DFT results

The F-P pair (FO–PSi) in α-quartz SiO2 (charge +1, spin 1/2, about C1 symmetry, nucleus: O with 2 Si at 1.62 Å, 2.77 Å from the atom with the most spin) was studied in HSE06 (remark: this charge is never the stable one), where its net p spin on the atom (in its PAW sphere) equals 0.050 electrons.
Within HSE06, the B-N pair (B_Ga–N_i) in GaN (gallium nitride) (charge +2, spin 1/2, about Cs symmetry, nucleus: N with 1 B at 1.47 Å and 3 Ga at 1.98 to 2.12 Å, 2.41 Å from the atom with the most spin) is found to have a net p spin on the atom (in its PAW sphere) of 0.017 electrons.
Substitutional C on the O site (CO) in α-Al2O3 (charge 0, spin 1, about C2 symmetry, nucleus: O with 4 Al at 1.86 to 1.98 Å, 2.74 Å from the atom with the most spin, mean of 2 alike) was studied in HSE06, where its net p spin on the atom (in its PAW sphere) equals 0.028 electrons.
Within HSE06, La on Hf's site in HfZrO4 (Pc) (polar orthorhombic phase, Hf and Zr in alternate (001) planes, charge 0, spin 1/2, about C1 symmetry, nucleus: O with 2 Hf at 2.13 to 2.20 Å, 1 Zr at 2.27 Å and 1 O at 2.28 Å, with the most spin) (remark: a lower, rearranged state exists; the defect's images may have set the spin's place) is found to have a net p spin on the atom (in its PAW sphere) of 0.476 electrons.
Substitutional Al on the Zr site (AlZr) in m-ZrO2 (charge +1, spin 1, about C1 symmetry, nucleus: O with 3 Zr at 2.15 to 2.23 Å, 2.6 Å from the atom with the most spin) was studied in HSE06 (remark: a lower, rearranged state exists), where its net p spin on the atom (in its PAW sphere) equals 0.647 electrons.
Ga on Ti's site in rutile TiO2 (P42/mnm) (charge +1, spin 1, about Cs symmetry, nucleus: O with 2 Ti at 1.89 to 1.99 Å and 1 Ga at 1.97 Å, 2.77 Å from the atom with the most spin, mean of 2 alike) was studied in HSE06, where its net p spin on the atom (in its PAW sphere) equals 0.027 electrons.
The O self-interstitial (O_i) in InGaZnO4 (indium gallium zinc oxide) (#10) (Ga and Zn ordered in rows, charge -1, spin 1/2, about Cs symmetry, nucleus: O with 1 Ga at 1.96 Å and 3 In at 2.12 to 2.34 Å, 4.45 Å from the atom with the most spin) was studied in HSE06 (remark: this charge is never the stable one; the state is in doubt), where its net p spin on the atom (in its PAW sphere) equals 0.053 electrons.
Substitutional Cu on the Si site (CuSi) in N2 O1 Si2 (#36) (charge +1, spin 2, about C1 symmetry, nucleus: N with 2 Si at 1.74 to 1.75 Å and 1 Cu at 1.88 Å, 1.88 Å from the atom with the most spin) was studied in HSE06, where its net p spin on the atom (in its PAW sphere) equals 0.502 electrons.